## CsLiI₂ (cesium lithium iodide) [#129]
HSE06 hybrid DFT results
theoretical widest gap near the Fermi level: 4.529 eV
theoretical gap between filled and empty levels: 4.529 eV